Simulation summary

tetragonal CoNb4Si in No. 124, Co_Si + Si_Co antisite pair, charge: 0 by DFT-r2SCAN -> energy required to interchange two atoms on nearby lattice sites -0.45 eV
orthorhombic Ga6Ca5O14 in No. 36, antisite Ca on the Ga sublattice, site 8b at 0.24 0.1 0.27, in the growth that favours it most by r²SCAN with HSE06 band edges (remark: further charges may be stable) -> midgap formation energy 1.67 eV